Simulation summary

[DFT (PBEsol)] Al4PAsSb2 (P3m1, No. 156): energy of formation = -0.2 eV/atom